DFT results

MnScAlS2Se2 in P1, No. 1
functional: PBEsol
remark: doubtful: the cell and its end members may not have kept one structure
enthalpy of mixing ΔH_mix from the P1 end members MnSc2S2Se2 and MnAl2S2Se2: 8.019 meV atom⁻¹